compound	space group	system	method	combined contribution of all aluminum atoms to the net spin magnetisation [electrons]	combined contribution of all cadmium atoms to the net spin magnetisation [electrons]	combined contribution of all oxygen atoms to the net spin magnetisation [electrons]
alpha-Al2O3	R-3c	Cd_Al, q = 0, S = 1/2, approximately C1 symmetry	DD-PBE0 on HSE06 geometries	-0.02	0.14	0.88